DFT results

With a collision-limit estimate on CCSD(T)//PBE0-D3(BJ), we obtain for the gas-phase reaction Ga(dmae) → Ga + dmae (dmae: 2-dimethylaminoethoxo) (remark: not checked against measurements) an upper bound on log10(k∞/s⁻¹) at 200 °C of -31.7, an upper bound on log10(k∞/s⁻¹) at 300 °C of -23.2 and an upper bound on log10(k∞/s⁻¹) at 400 °C of -17.2.
Calculations on an O atom (of a hydroxyl; neighbours Zn at 2.03 Å (which has 4 O), Zn at 2.12 Å (4 O), Zn at 2.13 Å (4 O); H at 0.972 Å; 0.97 Å from the defect) at interstitial H (charge +1; as a hydroxyl; nearest metals Zn at 2.5 Å, Zn at 2.5 Å, Zn at 2.5 Å, Zn at 2.9 Å and Ga at 2.9 Å) in amorphous Ga-Zn oxide (Ga:Zn = 1:2) with r2SCAN (remark: such values missed their lab check; a learned potential made the glass) yield a nuclear quadrupole coupling constant C_Q of ¹⁷O of -6.11 MHz and an asymmetry parameter of the nuclear quadrupole interaction of 0.44.
With r²SCAN with HSE06 band edges, we obtain for Mo_Al in ordered In₀.₁₂₅Al₀.₈₇₅N (Cm) (an ordered alloy, on the 4b site with 4 N neighbours at a mean 1.90 Å) a zero-phonon line for electron capture in charge state +2 of 2.76 eV, a Franck–Condon shift for electron capture at charge +2 of 0.63 eV, a mean phonon energy ħω for electron capture at q = +2 of 89 meV, a lower-bound Huang-Rhys factor for capture of an electron by the defect with charge +2 of 7.0, a classical activation energy for non-radiative electron capture by a centre of charge +2 of 1.81 eV and an emission bandwidth at 300 K for electron capture by a center of charge +2 of 0.57 eV.
Calculations on a neutral Zn atom interacting with a neutral Ru atom in vacuum (lowest electronic state found, head-on collision, by centre-of-mass energy) with scalar-relativistic LDA (remark: not checked against measurements) yield a r_min at 1 eV of 1.833 Å, a r_min at 3 eV of 1.725 Å, a r_min at 10 eV of 1.540 Å, a r_min at 30 eV of 1.314 Å, a r_min at 100 eV of 1.057 Å and a r_min at 300 eV of 0.827 Å.
With HSE06, we obtain for Siᵢ in C-type yttrium(III) oxide (remark: a lower state may be missing; a further charge may be stable; this method missed its lab check) a most positive thermodynamically stable charge state of 4 e and a lowest stable defect charge state of -2 e.
Calculations on a neutral I atom interacting with a neutral Tl atom in vacuum (lowest electronic state found, head-on collision, by centre-of-mass energy) with scalar-relativistic r²SCAN (remark: not checked against measurements) yield a r_min at 300 eV of 1.048 Å, a r_min at 1000 eV of 0.785 Å and a r_min at 3000 eV of 0.576 Å.
With B3LYP-D4/C-PCM, we obtain for the third intermediate in the aqueous cleavage of the Si-N bond of Si(NH2)F2-N(SiH3)2 (a cluster model of silicon nitride) by acid hydrolysis with H3O⁺ (3 further explicit waters, etchant at 1 mol/L, associative path; at this point: adduct) a Si–N distance to the leaving group of 1.946 Å, an interatomic distance between Si and O in the new bond of 1.614 Å and an angle of the new bond relative to the bond to the leaving group of 97 degrees.
With transition-state theory on r²SCAN+rVV10, we obtain for the reaction Ru(tmm)(CO)3 → Ru(tmm)(CO)2* + CO* (Ru(tmm)(CO)3 = tricarbonyl(trimethylenemethane)ruthenium) at a full inhibitor layer of hexafluoroacetylacetone (enol) (bound by Hhfac → C5HO2F6* + ½ H2; 2.8 per nm²), less one molecule per cell, on clean TiN(100) surface (1.78 nm² cell, gas at 10 Pa) (remark: not checked against measurements; its electronic state is in doubt; the inhibitors move aside, over an unknown barrier; the product can fall back, so it assumes a further step that takes 1 s; with estimated vibrations) a base-10 logarithm of the per-site net rate in s⁻¹ at 150 °C, assuming no competing reactions of -16.9, a base-10 logarithm of the per-site net rate in s⁻¹ at 250 °C, assuming no competing reactions of -16.3 and a base-10 logarithm of the per-site net rate in s⁻¹ at 350 °C, assuming no competing reactions of -15.8.
With r²SCAN-D4/SMD//B3LYP-D4, we obtain for the reaction in water of the H₂F₃⁻ anion with the silicon nitride model compound Si(NHSiH₃)₂(OH)-NHSiH₃ to break the Si–N bond (3 further explicit waters, etchant at 1 mol/L, associative path) (remark: this method missed its lab check; in ωB97M-V/SMD it lies below a neighboring minimum, so is no barrier from that side) a ΔG(isolated reactants → transition state 2) for cleavage of the Si–N bond at 25 °C of 1.1 kJ/mol.
With rev-vdW-DF2, we obtain for CH₂CHCH* → CHCHCH* + H* on the Si-terminated C54-TiSi₂(111) surface (remark: not checked against measurements) a reaction energy with each species adsorbed separately of -0.04 eV.
Calculations on near-interfacial V_O in an amorphous Al₂O₃/InGa₃Zn₂O₈ bilayer, both layers amorphous (2.3 Å into the amorphous InGa3Zn2O8 from interface 2, total charge +2, reaction: H in the O vacancy + H on a nearby anion → the vacancy + H2) with HSE06 (remark: one path at one site in one model; the H2 is bound to the site; may include a change elsewhere in the stack; the end is hardly a minimum; the reactants have a lower arrangement; not checked against measurements) yield a reaction energy, ΔE of 1.49 eV.
With r²SCAN on r²SCAN+rVV10 geometries, we obtain for an F atom (bonded to 2 Al of the surface) of reacted XeF2 (split into Xe (with no bond to the surface) and 2 × F (on Al)) on a-Al₂O₃ (7.2 OH/nm²) (coverage 0.90 per nm²) (remark: one small patch, and a learned potential made the glass; the surface is metastable, as it has a lower form; other products may be lower) an atoms-in-molecules (AIM) charge on F in the ground state of -0.88 e, a Q_Bader of F (final state, incl. core-hole charge) of -0.05 e and a Bader electrons gained by the adsorbate upon core-hole creation (overestimates the charge transfer) of 0.13.
Calculations on an O atom (bonded to 4 In at 2.14 to 2.40 Å) in amorphous InGaZnO4 (defect-free, quenched sample 8) with r²SCAN with semicore states (remark: such values missed their lab check; a learned potential made the glass) yield a nuclear quadrupole coupling constant C_Q of ¹⁷O of -1.82 MHz.
Calculations on Si_As in indium(III) arsenide (InAs) (charge -1, no free-carrier scattering, 1e20 defects/cm³) with r²SCAN + T-matrix and Boltzmann transport (remark: this method missed its lab check on dopants that give free carriers; the defect's scattering is probably a little low; the host's gap nearly or wholly closes in this functional) yield a phonon thermal conductivity at 300 K with mean free paths limited to 20 nm by boundary scattering of 3.14 W/m-K, a phonon thermal conductivity at 300 K with mean free paths limited to 100 nm by boundary scattering of 6.84 W/m-K and a phonon thermal conductivity at 300 K with mean free paths limited to 1000 nm by boundary scattering of 13.9 W/m-K.
Calculations on gaseous 1-C6H12 (name: 1-hexene) with B2GP-PLYP-D3(BJ)//ωB97X-D3(BJ) yield a vertical ionization energy of 9.57 eV and an adiabatic IE of 9.15 eV.
With LDA, we obtain for m-phase Hf₀.₅Zr₀.₅O₂ (P21/c), V dopant at 12.5% of cation sites, compensating cation vacancies at 3.12% of cation sites (stress-free, one quasi-random Zr14Hf13V4O64 cell) a mean static relative permittivity at constant strain of 20.5, a minimum principal value of the static relative permittivity tensor at fixed strain of 17.0, an intermediate principal clamped static permittivity ε^S of 21.6 and a highest principal static relative permittivity at constant strain of 22.9.
With HSE06, we obtain for Si_N in ordered Sc₀.₁₂₅Al₀.₈₇₅N (Cm) (an ordered alloy, on the 2a site with 4 Al neighbours at a mean 1.94 Å) (remark: not checked against measurements) a 0–0 transition energy for hole capture starting from charge state -1 of 2.74 eV, a lattice reorganization energy λ (h⁺ capture, initial q = -1) of 0.62 eV, a mean phonon energy of the q → q + 1 hole-capture transition with q = -1 of 73 meV, a lower-bound Huang-Rhys factor for capture of a hole by the defect with charge -1 of 8.4, a classical barrier for nonradiative hole capture in charge state -1 of 1.82 eV and a photoluminescence peak energy for radiative recombination of a valence-band hole with the defect in charge state -1 of 2.12 eV.
Calculations on Cᵢ in molybdenum (Mo) (Im3̄m) (under 1 bar each of CH4 and H2, if no compound forms) with r2SCAN (remark: this method missed its lab check on heats of solution) yield a log₁₀ ceq (dissolved C atoms per host atom, T = 100 °C) of -26.4, a log₁₀ ceq (dissolved C atoms per host atom, T = 400 °C) of -12.1 and a log₁₀ ceq (dissolved C atoms per host atom, T = 800 °C) of -5.3.
With r2SCAN, we obtain for Pt at the coincidence interface of Cu(111) with bcc Ta(110) (one solute atom per 0.78 nm², matched at 14:10 surface cells, rotated by 10.2°, Ta strained by 3.1% and -2.7%) (remark: this method missed its lab check; an idealized interface, with no sites tried inside the Ta; the conductor would break within itself first) a Rice-Wang change in cleavage work per impurity atom (negative when embrittling), impurity left on the Cu side of the cleaved interface of 0.55 eV and a segregation-induced change in ideal work of fracture per unit area, solute ending up on the Cu fracture surface of 0.11 J m⁻².
Calculations on the reaction SiH2CH3* → SiHCH3* + H* on Si-terminated Mo3Si(110) with harmonic transition-state theory on RPBE//rev-vdW-DF2 yield a log10 kf(200 °C) in s⁻¹ of 11.3, a log10 kf(300 °C) in s⁻¹ of 11.6 and a log10 kf(400 °C) in s⁻¹ of 11.9.
Calculations on a Pbcn ZrO₂ (100) slab in vacuum (5 cation layers) (indexed on a 5.0 × 5.6 × 5.2 Å cell, bare) with LDA on r²SCAN+rVV10 geometries (remark: not checked against measurements) yield a ΔE_bulk of the parent phase relative to the m-phase (P21/c) of 198.1 meV per cation.
Calculations on the (Oᵢ + V_Si) complex in silicon (Si) (in its lowest form at each charge) with r2SCAN yield a lowest eigenvalue of the elastic dipole tensor in charge state 0 (positive for lattice expansion) of -14.2 eV, an intermediate eigenvalue of the elastic dipole tensor in charge state 0 (positive for lattice expansion) of -13.4 eV and a maximum eigenvalue of the elastic dipole tensor Pij for q = 0 (positive = expansive) of 3.6 eV.
Calculations on a free-standing (001) film of 6 cation layers cut from β (C2/m) Ga2O3 (indexed on a 12.2 × 3.0 × 5.8 Å cell, in-plane lattice relaxed, with areas as cut, bare) with r²SCAN+rVV10 (remark: not checked against measurements) yield a surface energy γ (mean of both faces) of 1.85 J m⁻², an energy relative to the bulk β (C2/m) phase of 358.1 meV per cation and an absolute difference in E_vac between the top and bottom surfaces of 0.00 eV.
Calculations on AlN (101̄0) surface, bare before adsorption, with 2.2 × 10¹⁴ H atoms/cm² adsorbed (0.93 nm² cell) with RPBE//r²SCAN+rVV10 yield a change in the vacuum level from the unmodified surface, with potentials aligned deep in the slab of 0.23 eV.